Ga-Zn-O in the amorphous phase (Ga:Zn at. ratio 2:1), O atom (bonded to 1 Ga and 2 Zn; 3.60 Å from the defect) at an O vacancy (charge +2; the missing O was bonded to 2 Ga and 1 Zn; nearest metals Zn at 2.2 Å, Ga at 2.9 Å, Ga at 3.4 Å, Ga at 3.4 Å and Zn at 3.4 Å); r²SCAN (remark: such values missed their lab check; a learned potential made the glass; includes a lasting rearrangement of the glass; the sign means little, as η is near 1); ¹⁷O quadrupolar coupling constant C_Q: 4.83 MHz; η (EFG): 0.91
reaction Sc(Me-amd)Cp2* → ScCp2* + Me-amd* on Al/Sc-terminated Al3Sc(111) precovered with 10.3 Sc per nm², 2.03 nm² cell, Me-amd: N,N'-dimethylacetamidinate; RPBE//rev-vdW-DF2 (remark: the barrier may be far too high, as the path may not begin at the reactant's lowest pose; it binds differently on the clean surface; the clean surface's value is doubtful); coverage-induced shift of the transition-state energy from its clean-surface value, both relative to the gas phase: -1.16 eV
α-cristobalite SiO2(101) with 4.9 single silanols per nm², band of the O-H stretch of OH bonded to Si (one mode per cell) at the reacting site after the step O-HfCl3* + HCOOH → O-HfCl2(O2CH)* + HCl (earlier: HfCl4 binds at O-H and loses Cl as HCl), 1.6 nm² cell; GGA-PBEsol (remark: another conformer than in r2SCAN+rVV10; the product may have lower forms); mean bond distance of the stretching bonds: 0.976 Å
H_i defect in amorphous In-Ga-Zn oxide, cation ratio In:Ga:Zn = 4:1:1, sample #7, 174 atoms; HSE06 (remark: a learned potential made the glass; the activation energy is too high, to judge by measurements; corrected for the glass's own relaxation); long-range migration barrier from the lowest-energy site, charge state +1: 0.92 eV
rhodium segregated at the Mo(001)∥TiN(001) coincidence interface, A = 0.79 nm² per solute, coincidence lattice of 8:9 surface meshes, azimuthal rotation 45°, TiN strained by -0.7% and -0.7%; GGA-PBEsol (remark: not checked against measurements; an idealized interface, with no sites tried inside the TiN); solute binding energy at the most stable site relative to a substitutional site in bulk Mo, negative if bound: -2.39 eV
gas-phase reaction Ir(Me-amd)(C2H4)2 → Ir(C2H4)2 + Me-amd, Me-amd: N,N'-dimethylacetamidinato; a collision-limit estimate on CCSD(T)//PBE0-D3(BJ) (remark: not checked against measurements; the program warned about an electronic state); log10 of an upper bound on the high-pressure rate constant in s⁻¹ at 200 °C: -18.8; log10 of an upper bound on the high-pressure rate constant in s⁻¹ at 300 °C: -12.0; log10 of an upper bound on the high-pressure rate constant in s⁻¹ at 400 °C: -7.2
gas-phase dissociation LaCl2(OEt) → LaCl(OEt) + Cl; ωB97M-V//ωB97X-D3(BJ) (remark: not checked against measurements); bond dissociation energy D_0: 5.39 eV
Sb_2 adsorbed on pristine rutile TiO2(110), lowest-energy structure found, unreacted with the surface; HSE06+D3(BJ)//r2SCAN+rVV10 (remark: the same calculation in r2SCAN+rVV10 missed its lab check; depends on the slab's thickness); cohesive energy per atom of the adsorbed cluster, including its bonding to the surface, vs. free atoms (positive = bound): 2.14 eV
Cl/Co(0001) with 1.6 Cl atoms nm⁻² adsorbed on the originally clean surface, 0.63 nm^2 surface supercell; RPBE//r2SCAN+rVV10 (remark: r2SCAN+rVV10 missed its lab check on level shifts); electronic work function: 4.81 eV; ΔWF vs. unmodified surface: -0.02 eV
F diffusion along the (11-24)[1-100] symmetric tilt grain boundary in hcp Ru; RPBE (remark: the same calculation in r2SCAN missed its lab check); total activation energy for diffusion along [1-100]: 1.27 eV; total activation energy for diffusion along [22-4-3]: 1.21 eV; activation energy difference relative to bulk diffusion, along the easiest direction: -0.74 eV; Q_gb − Q_v + E_seg (minimum over directions, E_seg < 0 for segregation): -2.50 eV
charge-compensated La/Y co-doped polar orthorhombic HfO2 (Pca2_1) with La on 3.12% and Y on 3.12% of cation sites and vacancies on 1.56% of O sites, fully relaxed, one Hf30LaYO63 SQS, uniform switching through the tetragonal P4_2/nmc structure; GGA-PBEsol (remark: not checked against measurements; the tetragonal structure is distorted); ferroelectric switching barrier: 63.1 meV per formula unit; energy of the polarization-reversed state with respect to the starting state, for a fixed dopant arrangement: 27.7 meV per formula unit; spontaneous polarisation along c, taken as half the switched charge: 49.0 μC/cm²
cubic In2O3 (#206), bixbyite, sheared along [11-1] on (011) planes, other stresses held at zero; r²SCAN; In-O bond length (most elongated bond of this type) under a shear strain of 0%: 2.228 Å; In-O bond length (most elongated bond of this type) under a shear strain of 1.4%: 2.237 Å; In-O bond length (most elongated bond of this type) under a shear strain of 3.5%: 2.252 Å; In-O bond length (most elongated bond of this type) under a shear strain of 7%: 2.283 Å; In-O bond length (most elongated bond of this type) under a shear strain of 10.5%: 2.321 Å; In-O bond length (most elongated bond of this type) under a shear strain of 14%: 2.370 Å
interfacial Cl replacing Co in the CSL-matched interface of Ru(0001) with B20 CoSi(001), substituted for Co at a distance of 0.9 Å from the interface, solute areal density 1/(0.96 nm²), lattice-matched with 5:15 surface cells at a relative rotation of 11.6°, Ru lattice strained 2.5% and -1.4%; r²SCAN (remark: not checked against measurements; an idealized interface, with no sites tried inside the Ru; r2SCAN probably overstates its magnetism; may not be fully relaxed; the host has moments that may be an artifact; the interface was relaxed in a higher electronic state; the solute relaxes over 1 Å off that site); solute binding energy relative to a substitutional site in bulk CoSi, negative if bound: -2.92 eV
In-Ga-Zn oxide (amorphous, 2:1:3 metal atomic ratio), Zn atom (bonded to 4 O at 1.96 to 2.02 Å), pristine, quenched model 3; LAK on r2SCAN geometries (remark: such values missed their lab check; a learned potential made the glass); ⁶⁷Zn quadrupole coupling C_Q (eQV_zz/h): 21.8 MHz
pristine TiN (100) facet, C atom (bonded to 2 H, N and C; C-N 1.48 Å, C-C 1.52 Å; one of 3 alike) of intact adsorbed Hf(NEtMe)4, at a coverage of 0.56/nm²; RPBE ΔSCF on r2SCAN+rVV10 geometries (remark: its lab check passed, but had no case like this; the hole is probably overscreened in this small cell); C 1s BE (vs. E_F, one-point calibration to experiment): 286.63 eV
step SiH3CH3* → SiH2CH3* + H* on Cp-precovered NiSi(111) (Ni/Si termination, 1.9 Cp nm⁻²), cell cross-section 1.54 nm^2; rev-vdW-DF2 (remark: this method missed its lab check on clean surfaces' barriers; any barrier to entering the layer is left out); transition-state energy relative to the gas-phase reactant: -0.14 eV